Computed values

formula	symmetry	case	method	remark	formation energy [eV per atom]
ThCr2Si2-type Pd2BaAs2	-	-	GGA-PBE	-	-0.8
tin niobium vanadium sulfide SnNbVS6	Cm	freestanding sheet, 1-layer-thick film	PBE+D3(BJ)	-	-0.7
ordered SnS1.5Te0.5	Ima2	-	GGA-PBE	-	-0.3
MnFeP2Te6	R3	-	LDA	doubtful: it includes the strain energy of another functional's geometry	0.1
ordered Sn0.5Ge0.5Te1.25Se0.75	-	freestanding sheet	MACE-MPA-0 (machine-learned potential)	-	-0.1
Y4As2Se3	P-6m2	-	r²SCAN	-	-1.7
PbPTe3	R-3	freestanding sheet, 1-layer-thick film	LDA	doubtful: it includes the strain energy of another functional's geometry	0.0
ordered Ba0.5Sr0.5TiO3	Fm-3m	-	GGA-PBE	doubtful	-3.1
NiAuSn6Bi2	C2	-	optB86b-vdW	doubtful: it includes the strain energy of another functional's geometry	-0.1
ordered In0.5Ga0.5S	R3m	-	rev-vdW-DF2	doubtful: it includes the strain energy of another functional's geometry	-0.6
CoAlO3	R-3	-	GGA-PBEsol	-	-2.1
intermetallic ZrTaNbGa9	Cm	-	GGA-PBE	doubtful: it includes the strain energy of another functional's geometry	-0.3